Simulation summary

[RPBE//r2SCAN+rVV10] bare TiN(100), full inhibitor layer of p-toluidine (bound by toluidine → C7H8N* + ½ H2), 1.78 nm² cell, 5.6 molecules per nm² (remark: r2SCAN+rVV10 missed its lab check on layers' densities and losses): mean reaction energy per molecule = 0.88 eV
[rev-vdW-DF2//r2SCAN+rVV10] clean Ru(0001), full inhibitor layer of octylphosphonic acid (bound by OctPO3H2 → PC8H18O3* + ½ H2), surface cell area 1.57 nm², 5.7 molecules nm⁻² (remark: r2SCAN+rVV10 missed its lab check on layers' densities and losses): mean reaction energy per molecule = -2.25 eV
[r2SCAN+rVV10] clean distorted cubic-phase TaN(100), full inhibitor layer of acetic acid (bound by AcOH → C2H3O2* + ½ H2), surface cell area 1.54 nm², 5.2 molecules nm⁻² (remark: this method missed its lab check on layers' densities and losses; its electronic state is in doubt; r2SCAN+rVV10's magnetism here may be an artefact): mean reaction energy per molecule = -3.37 eV